Calculated properties

compound & case & method & remark & host-core-aligned shift of the valence band maximum (VBM) with doping [eV] & unfolded spectral weight of the valence band maximum [%] & carbon character of the valence band edge [%] & E$_{v}$(minority spin) − E$_{v}$(majority spin) [eV] & change in CBM energy due to doping, with the host atom cores as reference [eV] & spectral weight P$_{Km}$(k) of the conduction band edge state [%] \\
\hline
C-substituted AlSb (F-43m, Al-site dopant fraction 6.25%, dopant concentration 1.1×10²¹ cm⁻³) & periodic array of neutral dopants, at the undoped r2SCAN+rVV10 lattice, no spin-orbit coupling & HSE06 on r²SCAN geometries & not checked against measurements & 0.022 & 94 & 1.2 & 0.014 & 0.015 & 85 \\